Calculated properties

formula	space group	system	method	result
FeGa2Te4	P-42m	+2% biaxial strain in the (001) plane, other dimensions held	LDA	density of electronic states g(E) within roughly 0.4 eV on either side of the Fermi level 0.475 states/eV per atom; maximum atom-resolved spin moment 2.963 μB
Pt2SSe3	P3m1, #156	-	r2SCAN	density of electronic states g(E) within roughly 0.4 eV on either side of the Fermi level 0.180 states/eV per atom
W3Ti4MoSi8	Pm	+1.6% biaxial strain in the (010) plane, other dimensions held	PBEsol	density of electronic states g(E) within roughly 0.4 eV on either side of the Fermi level 0.650 states/eV per atom; strain energy E_s 10.07 meV per atom; mean in-plane normal stress in the tension-positive convention 6.716 GPa
TaCr2	P63/mmc	-	BLYP	density of electronic states g(E) within roughly 0.4 eV on either side of the Fermi level 1.051 states/eV per atom